Calculated properties

When an O vacancy with 2 N in place of 2 O beside it near the interface of amorphous HfO2 on amorphous In2O3 (1.3 Å into the amorphous In2O3 from interface 1) is calculated with HISS (remark: one site in one model; a nearby site is lower; a lower state of another sort isn't counted; the same calculation in HSE06 missed its lab check), the trap energy E$_{T}$ − E$_{V}$ for the +4/+2 transition, with respect to the a-In$_{2}$O$_{3}$ valence band is 1.68 eV.